Computed values

| Compound | Symmetry | System | Functional | Result |
|---|---|---|---|---|
| BiCuH4 | Cmmm | at 4 GPa | rev-vdW-DF2 | maximum distance from Cu to its first-shell neighbors 1.788 Å; volumetric change -6.258 % |
| InSc2N3 | P-3m1 | - | GW (G₀W₀@PBE) | computed electronic band gap 2.04 eV |